First-principles data

compound  space group  system  theory  remark  result  lab value
β-Sn3N4  P6_3/m  initialized in the P63/m phase  GGA-PBEsol  doubtful  ΔHf 0.22 eV atom⁻¹  -
rock-salt ZnTe  Fm-3m  -  GGA-PBEsol  -  average DOS within approximately ±0.2 eV of the Fermi level 0.493 states/eV per atom; Fermi velocity averaged over the Fermi surface 6.815 10⁵ m/s  -
Ru4GeSi3  R3  uniaxial strain ∥ [0001]: +0.75%  GW (G0W0@PBE)  doubtful: the step to a band edge, which was taken from another method's bands, may not hold here  theoretical bandgap 0.28 eV  -
Cu6FeGeS8  F-43m  -2.4% equibiaxial strain in (001), other strain components zero  GGA-PBEsol  -  average DOS within approximately ±0.4 eV of the Fermi level 0.497 states/eV per atom; spin polarisation near the Fermi level 4.64 %; highest spin moment of any atom 2.237 μ_B; avg. in-plane stress (+ = tension) -5.077 GPa  -
beta-Si3N4  P6_3/m  biaxial ε∥ = -2%, (10-10) plane  HSE06@PBE  -  theoretical bandgap 5.93 eV  unstrained Si3N4 (amorphous): band gap = 5.0 eV (approximate value)
Ca2ScCoO5  Ima2  -  r²SCAN  -  magnetic moment 0.00 Bohr magnetons per atom  -
WMoSe4  -  freestanding sheet, -0.8% equibiaxial in-plane strain  r²SCAN  -  ionization energy 5.39 eV  -
GePb2C2Sn  P3m1  -  PET-MAD-S 1.6 (machine-learned potential)  -  bulk modulus 66 GPa  -
SrAuSi3  I4mm  +2.25% equibiaxial strain in (001), other strain components zero  PET-OMAD-S (machine-learned potential)  without LO-TO splitting  highest phonon wavenumber at q = 0 (without LO–TO splitting) 343 cm^-1  -
Mg2ZnO3  P-3m1  +2% biaxial strain in the (0001) plane, other dimensions held  GW (G0W0@PBE)  -  theoretical bandgap 5.16 eV  -
Sn2Si3Ge5  Imm2  -  GFN1-xTB (tight binding)  -  lowest zone-centre optic mode frequency (negative when imaginary) 42.79 cm^-1  -
As2Se3  C2/m  -  PET-OMat-S+D3(BJ) (machine-learned potential)  -  lowest zone-centre optic mode frequency (negative when imaginary) 57.37 cm^-1  -
Pt3Zn7  Im-3m  -  PW91  doubtful: it includes the strain energy of another functional's geometry  ΔHf -0.23 eV atom⁻¹  -
TaS2  R-3m  -  LDA (VWN)  doubtful: it includes the strain energy of another functional's geometry  energy relative to the 2H phase 34.76 meV per atom  -
GaBPSb  R3m  -  GGA-PBE  -  average DOS within approximately ±0.2 eV of the Fermi level 0.346 states/eV per atom; Fermi velocity averaged over the Fermi surface 9.090 10⁵ m/s  -
nevskite (BiSe)  P-3m1  -  r2SCAN+D4  -  modulus of rigidity (Hill average) 18.40 GPa; Young's modulus (Voigt–Reuss–Hill average) 47.10 GPa; elastic stiffness c11 79.93 GPa; elastic stiffness c12 28.65 GPa; elastic stiffness c13 24.07 GPa; elastic stiffness c33 35.63 GPa  -